## Ru(acac)2 on Ru(101̄1), acac: acetylacetonate
RPBE//rev-vdW-DF2 results
remark: the same calculation in rev-vdW-DF2 missed its lab check
E_form using solid Ru and CH₄, H₂O and H₂ gases as references: 13.05 eV

## tetragonal barium titanate (P4mm, No. 99), W substitutional on Ba
DFT (r2SCAN) results
remark: the perfect host is probably unstable at 0 K; the spin is unsure
unpaired electron number in the q = +4 state: 0.0
unpaired electron number in the q = +3 state: 1
unpaired electron number in the q = +2 state: 2
local magnetic moment on the W atom in charge state +3, within its PAW sphere: 0.83 μB
local magnetic moment on the W atom in charge state +2, within its PAW sphere: 1.62 μB

## additional H atom in a-TaN, in one cell, at the most stable site, with nearby atoms Ta 1.86, Ta 1.92, N 2.23 Å away, without zero-point energy
PBEsol on rescaled r²SCAN geometries results
remark: not checked against measurements; a learned potential made the glass
absorption energy per atom at the most stable site relative to H₂ gas: -0.32 eV

## LuNi₂Ge₂ (I4/mmm, No. 139), Fuchs–Sondheimer p = 0, no grain-boundary scattering, averaged over orientations
r²SCAN + a Boltzmann size-effect model results
remark: not checked against measurements; its bulk resistivity comes from a calculation that missed its lab check
film resistivity ρ at t = 5 nm, T = 295 K: 37.5 μΩ-cm
film resistivity ρ at t = 10 nm, T = 295 K: 31.4 μΩ-cm
film resistivity ρ at t = 20 nm, T = 295 K: 28.3 μΩ-cm
film resistivity ρ at t = 50 nm, T = 295 K: 26.5 μΩ-cm

## amorphous Ga-Zn-O with Ga:Zn = 1:1, O atom (bonded to 2 Ga and 1 Zn; 1.76 Å from the defect) at interstitial H (charge -1; as a hydroxyl; nearest metals Ga at 2.4 Å, Ga at 2.5 Å, Zn at 2.5 Å, Ga at 2.7 Å and Ga at 2.9 Å)
HSE06 on r²SCAN geometries results
remark: such values missed their lab check; a learned potential made the glass; metals trap two of the electrons, and in HSE06 such forms are almost never as stable as charge +1; includes a lasting rearrangement of the glass
¹⁷O C_Q: -3.82 MHz

## MgCp2 adsorbed on Si(100)-(2×1), with one NH2 and one H on each dimer, and every NH2 on the same side of the row, 0.85 intact molecules per nm²
HSE06-D3//r²SCAN+rVV10 results
remark: not checked against measurements; partly dissociated, with a bond stretched by over 18%
adsorbate binding energy Eb (more negative = stronger binding): -1.07 eV

## CH₃NHCHCH/CoSi(100) with mixed Co/Si termination
RPBE//rev-vdW-DF2 results
remark: the same calculation in rev-vdW-DF2 missed its lab check
reaction energy to form it from the gases CH₄, NH₃ and H₂: 3.79 eV

## [Ca(C₆H₅O₇)(H₂O)₅]- in aqueous media, dodecahedral, singlet, ligand bound by 1 alcohol OH and 2 carboxyl O, protonated at coordinated alcohol O; ligand, in any protonation state: citrate
B3LYP-D4/C-PCM with 12 explicit outer waters results
average Ca–O(carboxyl) bond length: 2.462 Å
mean bond length from Ca to the ligand's alcohol OH: 2.447 Å
d_avg(Ca–OH₂): 2.513 Å
number of hydrogen bonds donated to outer-sphere water molecules: 9
number of H-bonds accepted from outer-shell waters: 10